First-principles data

Q: What does DFT-r2SCAN give for V2WRu2Si [P-3m1]?
A: The energy of formation is -0.5 eV/atom.

Task: estimate the DFT-r2SCAN result for SrCaBe4Si4 [P4/mmm, No. 123].
Answer: volume 16 Å³/atom